| formula | symmetry | system | theory | remark | result |
|---|---|---|---|---|---|
| HfNbTi2C4 | Cmmm, No. 65 | - | HSE03 | - | electronic DOS in a window of about ±0.2 eV centered on the Fermi energy 0.185 states/eV per atom |
| Ag3Cu | I4/mmm, No. 139 | - | TM | - | electronic DOS in a window of about ±0.2 eV centered on the Fermi energy 0.279 states/eV per atom; ⟨vF⟩ 12.49 10⁵ m/s |
| Ca2Pt3Ag | R-3m, No. 166 | lattice fixed to that of Ca2Pt3Cu | DFT (PBEsol) | - | electronic DOS in a window of about ±0.2 eV centered on the Fermi energy 0.590 states/eV per atom; ħω_p (directional average) 4.439 eV; ħω_p,ab 4.615 eV; ωp ∥ c 4.063 eV; ρ0λ averaged over transport directions 13.20 10⁻¹⁶ Ω m²; product of resistivity and electron mean free path in the ab plane 12.39 10⁻¹⁶ Ω m² |
| W3VCN | Imm2, No. 44 | under biaxial strain of -1.5% in the (010) plane | r2SCAN meta-GGA | - | electronic DOS in a window of about ±0.2 eV centered on the Fermi energy 0.369 states/eV per atom; E_strain 13.33 meV/atom; mean biaxial stress (tension positive) -12.50 GPa |
| CaLaGaSi | Amm2, No. 38 | - | vdW-DF | - | electronic DOS in a window of about ±0.2 eV centered on the Fermi energy 0.500 states/eV per atom; ⟨vF⟩ 3.043 10⁵ m/s |
| TiRu3 | P63/mmc, No. 194 | - | HISS | - | electronic DOS in a window of about ±0.2 eV centered on the Fermi energy 0.856 states/eV per atom |
| Ta4Re | R-3m, No. 166 | - | HSE06 hybrid DFT | - | electronic DOS in a window of about ±0.2 eV centered on the Fermi energy 0.685 states/eV per atom; Voigt–Reuss–Hill shear modulus 82.14 GPa; VRH Young's modulus 221.1 GPa; elastic stiffness coefficient c11 329.8 GPa; elastic stiffness coefficient c12 202.7 GPa; elastic stiffness coefficient c13 174.6 GPa |
| CaSc2Pd3 | P4/mmm, No. 123 | lattice fixed to that of CaSc2Ni3 | DFT (PBEsol) | - | electronic DOS in a window of about ±0.2 eV centered on the Fermi energy 0.543 states/eV per atom |
| PbSi2CGe2 | P3m1, No. 156 | (11-20)-plane biaxial strain: +3%, cell clamped out of plane | r2SCAN+rVV10 | - | electronic DOS in a window of about ±0.2 eV centered on the Fermi energy 0.059 states/eV per atom; E_strain 22.16 meV/atom; mean biaxial stress (tension positive) 5.469 GPa |
| GeTe (germanium monotelluride) | Cmc21, No. 36 | - | rev-vdW-DF2 | - | electronic DOS in a window of about ±0.2 eV centered on the Fermi energy 0.270 states/eV per atom; ⟨vF⟩ 4.599 10⁵ m/s |
| NiW3B4 | Cm, No. 8 | +5.4% [100]/[010] shear strain | r2SCAN meta-GGA | - | electronic DOS in a window of about ±0.2 eV centered on the Fermi energy 0.342 states/eV per atom; E_strain 17.51 meV/atom; τ 10.50 GPa |
| BaYIn2 | P4/mmm, No. 123 | - | AM05 | - | electronic DOS in a window of about ±0.2 eV centered on the Fermi energy 0.714 states/eV per atom; ⟨vF⟩ 4.222 10⁵ m/s |
| Mg2In | P-62m, No. 189 | lattice fixed to that of Mg2Ge | optB88-vdW | - | electronic DOS in a window of about ±0.2 eV centered on the Fermi energy 0.481 states/eV per atom |
| Sr2Pd3Ge | R-3m, No. 166 | - | HSE06 hybrid DFT | - | electronic DOS in a window of about ±0.2 eV centered on the Fermi energy 0.334 states/eV per atom |
| CaInGe | P63/mmc, No. 194 | - | HISS | - | electronic DOS in a window of about ±0.2 eV centered on the Fermi energy 0.295 states/eV per atom |
| TaWTi2Si4 | Pmm2 | - | MS-PBEl | - | electronic DOS in a window of about ±0.2 eV centered on the Fermi energy 0.448 states/eV per atom |
| TiTa4 | R-3m, No. 166 | - | HSE06 hybrid DFT | - | electronic DOS in a window of about ±0.2 eV centered on the Fermi energy 1.153 states/eV per atom |
| ordered HgSe0.8Te0.2 | R-3m, No. 166 | - | r2SCAN+rVV10 | doubtful | electronic DOS in a window of about ±0.2 eV centered on the Fermi energy 0.398 states/eV per atom |
| MgCu5 | P-62m, No. 189 | - | DFT (PBEsol) | - | electronic DOS in a window of about ±0.2 eV centered on the Fermi energy 0.300 states/eV per atom; Voigt–Reuss–Hill shear modulus 45.86 GPa; VRH Young's modulus 121.7 GPa; elastic stiffness coefficient c11 165.3 GPa; elastic stiffness coefficient c12 83.40 GPa; elastic stiffness coefficient c13 81.92 GPa |
| NiAu2Zn | P4mm | - | r2SCAN meta-GGA | - | electronic DOS in a window of about ±0.2 eV centered on the Fermi energy 0.408 states/eV per atom; ⟨vF⟩ 7.190 10⁵ m/s; ħω_p (directional average) 6.484 eV; ħω_p,ab 6.223 eV; ωp ∥ c 6.978 eV; ρ0λ averaged over transport directions 9.174 10⁻¹⁶ Ω m² |
| CsWBr6 (cesium hexabromotungstate(V)) | R-3m, No. 166 | under biaxial strain of +3% in the (0001) plane | r2SCAN meta-GGA | - | electronic DOS in a window of about ±0.2 eV centered on the Fermi energy 1.411 states/eV per atom; E_strain 3.943 meV/atom; mean biaxial stress (tension positive) 0.477 GPa |
| BaLaNi2Ru2Ge4 | C222, No. 21 | - | HSE06 hybrid DFT | - | electronic DOS in a window of about ±0.2 eV centered on the Fermi energy 0.371 states/eV per atom |
| TaAl2Cu | P4/mmm, No. 123 | - | DFT-LDA | - | electronic DOS in a window of about ±0.2 eV centered on the Fermi energy 0.251 states/eV per atom; ⟨vF⟩ 6.632 10⁵ m/s |
| Ti2TaSi6 | C222, No. 21 | - | HSE06 hybrid DFT | - | electronic DOS in a window of about ±0.2 eV centered on the Fermi energy 0.228 states/eV per atom |
| HfCu3S4 | I-42m, No. 121 | - | vdW-DF3-opt2 | - | electronic DOS in a window of about ±0.2 eV centered on the Fermi energy 1.044 states/eV per atom |
| Mg6Tl2N | Fm-3m, No. 225 | - | r2SCAN+SOC | - | electronic DOS in a window of about ±0.2 eV centered on the Fermi energy 0.405 states/eV per atom |
| CdY2Ag | P4/mmm, No. 123 | under biaxial strain of +2.4% in the (001) plane | HSE06 hybrid DFT | - | electronic DOS in a window of about ±0.2 eV centered on the Fermi energy 0.568 states/eV per atom; ⟨vF⟩ 5.529 10⁵ m/s; mean biaxial stress (tension positive) 2.834 GPa |
| VRuPtAu | Pmmm, No. 47 | under biaxial strain of -3% in the (100) plane | r2SCAN+D3(BJ)-ATM | doubtful | electronic DOS in a window of about ±0.2 eV centered on the Fermi energy 0.761 states/eV per atom; ⟨vF⟩ 3.331 10⁵ m/s; spin polarisation near the Fermi level 74.94 %; maximum site-projected spin moment 1.693 μ_B; E_strain 28.37 meV/atom; mean biaxial stress (tension positive) -11.06 GPa |
| LuRh3B2 | P6/mmm, No. 191 | - | PBEsol+SOC | - | electronic DOS in a window of about ±0.2 eV centered on the Fermi energy 0.378 states/eV per atom |
| TiNi2As2 | P-3m1, No. 164 | - | DFT-LDA | - | electronic DOS in a window of about ±0.2 eV centered on the Fermi energy 0.796 states/eV per atom |
| fluorite-type PtIn2 | - | +2.25% uniaxial deformation along [110] | r2SCAN+SOC | - | electronic DOS in a window of about ±0.2 eV centered on the Fermi energy 0.371 states/eV per atom; ⟨vF⟩ 11.24 10⁵ m/s; E_strain 3.244 meV/atom; axial stress under uniaxial loading (tensile positive) 2.150 GPa |
| Ta2Pd3Ag | P4mm | - | DFT (PBEsol) | - | electronic DOS in a window of about ±0.2 eV centered on the Fermi energy 0.570 states/eV per atom; ħω_p (directional average) 3.085 eV; ħω_p,ab 3.368 eV; ωp ∥ c 2.424 eV; ρ0λ averaged over transport directions 21.09 10⁻¹⁶ Ω m²; product of resistivity and electron mean free path in the ab plane 17.12 10⁻¹⁶ Ω m² |